Computed values

r2SCAN+rVV10 gives B$_4$ReU (Pbam) a bulk modulus K of 258 GPa.

derived from HSE06, and from a hydrogen-like model (on r2SCAN+rVV10's band mass), and from the study of a defect (r2SCAN+rVV10, against HSE06's band edges) gives a bismuth atom occupying a lead lattice site in PbS (Pnma) a formation energy of the donor in its ionized state for E$_F$ at the bottom of the conduction band of 0.80 eV.

r2SCAN meta-GGA predicts that BCrF$_5$ (C2/c) has a theoretical density of 2.73 g/cm^3, a ΔE vs. competing phases of 28 meV per atom and a cohesive energy per atom of 4.88 eV/atom.

r2SCAN meta-GGA gives La$_3$PbSn$_6$ (Cmmm) an atomic volume of 29 Å^3/atom.

r2SCAN meta-GGA predicts that the (121) facet of AlGaO$_4$Zn (Imma) (remark: may be polar) has a surface energy γ of 1.7 J/m^2.

r2SCAN meta-GGA gives the (001) facet of Al$_2$BGdOs$_2$ (P4/mmm) a r²SCAN adsorption energy E$_{ads}$ of molecularly adsorbed CH$_4$ of -0.22 eV.

HSE06 hybrid DFT predicts that CdLu$_2$O$_4$ (Fd-3m) has a computed band gap of 3.8 eV.

r2SCAN meta-GGA gives LiO$_2$Sc (R-3m) an atomic volume of 10 Å^3/atom.